| compound | space group | case | method | remark | result | lab value |
|---|---|---|---|---|---|---|
| Pt₃Co₃Fe₂ | P4̄m2, tetragonal | - | DFT-PBE | doubtful: it includes the strain energy of another functional's geometry | formation energy from the elements -0.12 eV/atom | - |
| Ti3MoSi3Ge | Pm | - | DFT-PBE | - | theoretical bandgap energy 0.00 eV | - |
| AlSc₂N₃ | P3̄m1, trigonal | uniaxial [11̄00] strain of +2% | rSCAN | - | theoretical direct band gap 2.249 eV | - |
| TaKO₃ | Cmcm, orthorhombic | - | PBE+U | - | theoretical bandgap energy 4.13 eV | TaKO3 (Pm-3m): band gap 3.5 eV (n-type) |
| Fe3CoB4 | Pm | +2% uniaxial strain along [001], other dimensions held | DFT-PBE | - | magnetization M 0.45 Bohr magnetons per atom | - |
| ordered TaAs₀.₅P₀.₅ | Imm2, orthorhombic | uniaxial [010] strain of +0.5% | MACE-MPA-0 (machine-learned potential) | - | strain energy per atom 0.353 meV per atom; σ_uniaxial (tensile > 0) 1.359 GPa | - |
| BaY2Zr | P-6m2 | - | PET-MAD-S 1.6 (machine-learned potential) | - | formation energy from the elements 0.22 eV/atom | - |
| ordered Cd₀.₂₅Zn₀.₇₅S | P3m1, trigonal | (101̄0) plane strained biaxially by +1.5% | DFT (LDA) | - | strain energy per atom 3.606 meV per atom; mean in-plane normal stress in the tension-positive convention 1.891 GPa | - |
| FeMn₂Te₃ | R32, rhombohedral | (0001) plane strained biaxially by -2.25% | DFT-PBE | - | theoretical bandgap energy 0.00 eV | - |
| ordered GaAs₀.₇₅P₀.₂₅ | P4̄3m, cubic | - | DFT-PBEsol | without LO-TO splitting | highest phonon wavenumber at q = 0 (without LO–TO splitting) 344 cm^-1 | - |
| B1 ZnO | - | (111) plane strained biaxially by +2% | GW (G0W0@LDA) | - | theoretical bandgap energy 2.08 eV | unstrained ZnO (wurtzite, P63mc): band gap 3.35 eV (300 K, direct) |
| α-MgCl₂ | R3̄m, rhombohedral | 4 GPa | BLYP+D3(BJ) | without LO-TO splitting | highest phonon wavenumber at q = 0 (without LO–TO splitting) 378 cm^-1 | - |
| SnGaBaH | P3m1, trigonal | - | DFT-PBE | - | V/N 24.6 Å³/atom | - |
| In2GaAlO6 | Cm | -2% uniaxial strain along [010] | DFT-PBEsol | - | V/N 11.5 Å³/atom | - |
| Na2TiMoO6 | R3 | +3% biaxial strain in the (0001) plane, other dimensions held | rev-vdW-DF2 | - | conduction-band effective mass 1.56 m₀ | - |
| Na2Zn2CSe | P4mm | - | WC | - | conduction-band effective mass 0.12 m₀ | - |
| Ca2In3As3 | P4mm | +1% uniaxial strain along [110], other dimensions held | DFT-PBEsol | - | theoretical bandgap energy 0.00 eV | - |
| ordered In₀.₂₅Ga₀.₇₅N | P3m1, trigonal | +1% biaxial (0001) strain at constant perpendicular cell length | GFN1-xTB (tight binding) | - | strain energy per atom 1.884 meV per atom; mean in-plane normal stress in the tension-positive convention 2.085 GPa | - |
| ordered Zr₀.₅Ti₀.₅N | C2/m, monoclinic | uniaxial [001] strain of -3% | DFT-r2SCAN | - | average DOS within approximately ±0.4 eV of the Fermi level 0.378 states/eV per atom; strain energy per atom 12.51 meV per atom; σ_uniaxial (tensile > 0) -12.32 GPa | - |
| ordered InAs₀.₂Sb₀.₈ | R3m, rhombohedral | - | DFT-PBEsol | - | V/N 33.3 Å³/atom | - |
| AlGaCO | P3m1, trigonal | 5 GPa | RPBE | doubtful: the average over energy may be far from the value at the Fermi level itself, and can even change the other way | average DOS within approximately ±0.2 eV of the Fermi level 0.115 states/eV per atom | - |
| Ti₂N₂O | Cmc2₁, orthorhombic | - | DFT-HSE06 | - | theoretical direct band gap 3.376 eV | - |
| HfNbC2 | P4/mmm | - | DFT-PBE | - | Debye temperature derived from elastic moduli 637.8 K | - |
| rock salt TaC | Fm3̄m, cubic | - | r2SCAN+D3(BJ)-ATM | - | formation energy from the elements -0.75 eV/atom | formation enthalpy -144.7 kJ/mol (298 K) |